Calculated properties

BEEF-vdW on rev-vdW-DF2 geometries run on clean Co(0001), ordered monolayer of the thiol C11H24S (R-SH → RS* + ½ H2, R = undecyl), 3.81 molecules per nm², 1 per cell (remark: not checked against measurements; uncertain by about 0.2 μB) finished: ΔM_spin of the FM slab upon adsorption = -0.5 μB per molecule
DFT-HSE06 run on H_i near the a-HfO2/a-Al2O3 interface, 4.5 Å into the amorphous HfO2 from interface 2, bonded to 1 O at charge +1, bonded to 2 Hf at charge -1, Fermi level at the VBM of amorphous HfO2, against H2 molecules (remark: one site in one model; the H stays a proton, with its electrons on the stack's own atoms; not checked against measurements) finished: E_f (q = 0) = 1.81 eV